crystal, case, theory, remark, "mean distance from O to 3 Ga neighbours (for the defect's O, 64-site cell, one k-point) [Å]"
cubic gallium arsenide, "missing Ga atom paired with an O atom occupying an As lattice site, C3v-symmetric defect, net charge -2", PBEsol at r2SCAN's lattice, the cell may be too small, 2.010